Computed values

formula, space group, system, functional, largest spin moment on one atom [μB]
FeIn2S4, I-42m, -, r2SCAN+rVV10, 3.381
Sr4IrO6, R-3c, -, BLYP, 0.547
Rb3KZn2Ge2, "Pm, No. 6", "Sr atom occupying a Rb lattice site (site 3 of 3), 1 in 12", HSE06, 0.025
CdRhF6, "R-3, No. 148", -, r2SCAN+D3(BJ), 0.644